Formula & Space group & Theory & Result \\
\hline
ZnInAsSe & R3m & r²SCAN & ΔEf -0.57 eV/atom \\
TaNi4Zn & F-43m & mBEEF & average DOS within approximately ±0.4 eV of the Fermi level 0.740 states/eV per atom \\